Simulation summary

[DFT-r2SCAN] Au substituting for Si at the Σ5 (310)[001] symmetric tilt grain boundary in diamond-cubic Si, substituting on the most open Si site, charge 0, one solute atom per 0.94 nm² (remark: not checked against measurements): segregation energy ΔE_seg from a bulk Si substitutional site (negative if bound) = -0.31 eV